1. non-polar orthorhombic (Pbcn) HfO2 with In on 12.5% of the cation sites and Ta on 12.5% of the cation sites, stress-free, one quasi-random Hf24In4Ta4O64 cell: HSE06 on r2SCAN+rVV10 geometries (remark: not checked against measurements) HOMO energy relative to the polar Pca2_1 phase, anion-aligned -0.31 eV, conduction-band-minimum shift from the polar Pca21 phase's value, anion-aligned 0.02 eV
2. w-AlN:Sc with Sc at 25% of cation sites, (0001) film at -3% biaxial strain, one quasi-random Al36Sc12N48 cell, uniform polarization reversal through the layered hexagonal structure: DFT-PBEsol (remark: the same calculation in r2SCAN+rVV10 missed its lab check; real films switch at far lower fields) intrinsic coercive field from the maximum slope of the switching path, forward 37.6 MV/cm, homogeneous-switching coercive field from the path's steepest slope, backward 37.5 MV/cm